| crystal | case | method | remark | C_Q (e²qQ/h) of ⁷¹Ga [MHz] | quadrupolar asymmetry parameter ηQ |
|---|---|---|---|---|---|
| Ga-Zn-O in the amorphous phase (Ga:Zn at. ratio 2:1) | Ga atom (bonded to 4 O; 2.88 Å from the defect) at interstitial H (charge -1; as H on metal; nearest metals Ga at 1.6 Å, Zn at 2.1 Å, Ga at 2.3 Å, Ga at 2.9 Å and Ga at 3.1 Å) | r2SCAN | such values missed their lab check; a learned potential made the glass; usually not the lowest form at this charge; includes a lasting rearrangement of the glass | 17.9 | 0.66 |
| amorphous Ga-Zn oxide (Ga:Zn = 1:1) | Ga atom (bonded to 4 O; 3.82 Å from the defect) at an O vacancy holding two H (charge 0; as two H on metals; the missing O was bonded to 1 Ga and 2 Zn; nearest metals Ga at 1.8 Å, Zn at 2.0 Å, Zn at 2.1 Å, Zn at 2.8 Å and Zn at 3.7 Å) | r2SCAN | such values missed their lab check; a learned potential made the glass; the sign means little, as η is near 1 | 13.6 | 0.95 |